First-principles data

formula, space group, method, θD from elastic constants [K]
CaCuAs, P-6m2, r²SCAN, 361.8
La₄SnPTe₂, P2/m, HSE06, 244.8